DFT results

Ga2GeSiO7 (Cm), (010) surface, 8.2 Å film by DFT (PBE) (remark: doubtful: it includes the strain energy of another functional's geometry) => surface energy 0.98 J/m^2
(100) AlCuRu2 surface (#31), film 6.5 angstroms in thickness by MACE-MPA-0 (machine-learned potential) => surface energy 1.68 J/m^2
MgZr (R-3m), (11-20) surface, 6.1 Å film by optB88-vdW (remark: doubtful: it includes the strain energy of another functional's geometry) => surface energy 1.36 J/m^2
(11-20) Sn5Ba surface (#191), film 10.7 angstroms in thickness by r2SCAN+rVV10 (remark: doubtful: it includes the strain energy of another functional's geometry) => surface energy 0.52 J/m^2
(110) full-Heusler Ni2MnSb surface, film 4.2 angstroms in thickness by DFT (PBEsol) => surface energy 1.24 J/m^2
(010) Ga2BaAs2 surface (#14), film 5.1 angstroms in thickness by DFT (PBE) => surface energy 0.58 J/m^2
(110) Al2Hf6CN surface (#12), film 12.7 angstroms in thickness by PET-MAD-S 1.6 (machine-learned potential) => surface energy 2.33 J/m^2
(100) Ti4CN surface (#119), film 8.3 angstroms in thickness by PET-MAD-S 1.6 (machine-learned potential) => surface energy 2.18 J/m^2
(11-20) ordered Ta0.5Nb0.5C surface (#187), film 9.1 angstroms in thickness by RPBE (remark: doubtful: it includes the strain energy of another functional's geometry) => surface energy 2.43 J/m^2
LuAl3 (P63/mmc), (0001) surface, 4.6 Å film by DFT (LDA) (remark: doubtful: it includes the strain energy of another functional's geometry) => surface energy 1.35 J/m^2
(010) CSi4 surface (#12), film 5.2 angstroms in thickness by DFT (PBEsol) => surface energy 1.28 J/m^2
(110) rock-salt KCl surface (#225), film 13.3 angstroms in thickness by WC (remark: doubtful: it includes the strain energy of another functional's geometry) => surface energy 0.26 J/m^2 [lab value: KCl (Fm-3m): surface energy 0.11 J/m² (298 K)]
(001) α-MoSi2 surface (#139), film 11.7 angstroms in thickness by DFT (LDA) (remark: doubtful: it includes the strain energy of another functional's geometry) => surface energy 2.77 J/m^2
LuNiP (F-43m), (110) surface, 6.1 Å film by DFT (PBEsol) => surface energy 1.71 J/m^2
(11-20) ordered In0.5Al0.5N surface (#156), film 6.6 angstroms in thickness by PET-MAD-S 1.6 (machine-learned potential) => surface energy 1.56 J/m^2
PtNiGeSi (Pmc21), (010) surface, 17.9 Å film by MACE-MPA-0 (machine-learned potential) => surface energy 1.52 J/m^2
(001) Mo2W surface (#69), film 6.7 angstroms in thickness by DFT (PBEsol) => surface energy 3.24 J/m^2
(100) ordered CdS0.6Se0.4 surface (#119), film 4.2 angstroms in thickness by DFT (r2SCAN) => surface energy 0.35 J/m^2
Mg3P2 (Pn-3m), (111) surface, 7.0 Å film by DFT (r2SCAN) => surface energy 0.49 J/m^2
(11-20) ordered In0.5Ga0.5P0.5As0.5 surface (#156), film 6.1 angstroms in thickness by PET-OMat-S (machine-learned potential) => surface energy 0.52 J/m^2
(001) rutile VO2 surface (#136), film 6.8 angstroms in thickness by DFT (LDA) => surface energy 1.67 J/m^2
(100) ordered TiGe0.5Si1.5 surface (#5), film 6.4 angstroms in thickness by SevenNet-l3i5 (machine-learned potential) => surface energy 1.54 J/m^2
(001) cubic SnO2 surface (#205), film 7.7 angstroms in thickness by DFT (PBEsol) => surface energy 1.63 J/m^2
(11-20) CuCaP surface (#194), film 8.0 angstroms in thickness by PET-MAD-S 1.6 (machine-learned potential) => surface energy 1.26 J/m^2
(110) Pd2PtFe3 surface (#123), film 5.8 angstroms in thickness by EAM (force field) => surface energy 2.02 J/m^2
(100) ordered TiSi0.5Ge0.5 surface (#31), film 7.3 angstroms in thickness by rSCAN (remark: doubtful: it includes the strain energy of another functional's geometry) => surface energy 1.75 J/m^2
(11-20) ordered PbS0.4Se0.4Te0.2 surface (#166), film 8.6 angstroms in thickness by LAK (remark: doubtful: it includes the strain energy of another functional's geometry) => surface energy 0.21 J/m^2
hcp Ag (P63/mmc), (0001) surface, 14.5 Å film by PBE+SOC (remark: doubtful: it includes the strain energy of another functional's geometry) => surface energy 0.86 J/m^2 [lab value: Ag (Fm-3m): mean surface energy 1.14 J/m²]
(110) BN surface (#216), film 5.1 angstroms in thickness by revTPSS (remark: doubtful: it includes the strain energy of another functional's geometry) => surface energy 2.80 J/m^2
In4AlAs5 (I-4m2), (100) surface, 6.4 Å film by DFT (r2SCAN) (remark: doubtful: it includes the strain energy of another functional's geometry) => surface energy 0.67 J/m^2
(010) ordered Li2Ge0.5Si0.5S3 surface (#8), film 17.7 angstroms in thickness by DFT (PBEsol) (remark: doubtful: it includes the strain energy of another functional's geometry) => surface energy 0.26 J/m^2
Mg4ZnO5 (I4/m), (110) surface, 18.9 Å film by DFT (PBEsol) => surface energy 1.72 J/m^2